[HSE06 hybrid DFT] BN [F-43m], Cr on B's site, charge -2, spin 5/2, about Td symmetry, nucleus: B with 4 N at 1.48 to 1.59 Å, 2.58 Å from the atom with the most spin, mean of 12 alike: nuclear quadrupole coupling constant of ¹¹B = -0.82 MHz, asymmetry of the EFG tensor = 0.20, spin density integrated over the atom's Voronoi cell = 0.039 electrons, PAW-sphere s spin population of the atom = 0.002 electrons, l = 1 component of the spin population in the atom's PAW sphere = 0.007 electrons